Calculated properties

| Crystal | Symmetry | Case | Method | Remark | ΔE$_{f}$ [eV] |
|---|---|---|---|---|---|
| Ca$_{3}$Ag$_{2}$Zn$_{7}$ | C2/m | neutral calcium vacancy (20-fold site), 36-atom supercell, elemental reference states | N12 | doubtful: it includes the strain energy of another functional's geometry | 2.7 |
| CrMnSb2O8 | Cmmm | neutral Mn-on-Sb antisite, 24-atom cell, from the pure elements | TM | not the ground state; doubtful: it includes the strain energy of another functional's geometry | -0.5 |
| Mo$_{4}$SSe$_{2}$Te$_{5}$ | Cm | neutral molybdenum vacancy (site 3 of 4), 24-atom supercell, elemental reference states | DFT-LDA | doubtful: it includes the strain energy of another functional's geometry | 3.8 |
| Cs5CuO2Te | P4/mmm | neutral Cu vacancy, 36-atom cell, from the pure elements | r2SCAN meta-GGA | - | 2.5 |
| Sn2Si2CGe3 | Cmm2 | neutral Ge vacancy (next to 3 Si and 1 Sn), 32-atom cell, from the pure elements | r2SCAN meta-GGA | - | 3.0 |
| MgZn$_{4}$S$_{3}$Te$_{2}$ | Cm | neutral tellurium vacancy (next to 3 Mg and 1 Zn), 30-atom supercell, elemental reference states | r2SCAN meta-GGA | - | 2.2 |
| La$_{2}$Ni$_{4}$P$_{3}$ | I$\bar{4}$m2 | neutral lanthanum self-interstitial, 36-atom supercell, elemental reference states | AM05 | doubtful: it includes the strain energy of another functional's geometry | 1.2 |
| Ac$_{2}$MnNiO$_{6}$ | C2/m | neutral nickel on the manganese site, 40-atom supercell, elemental reference states | BEEF-vdW | doubtful: it includes the strain energy of another functional's geometry | 3.3 |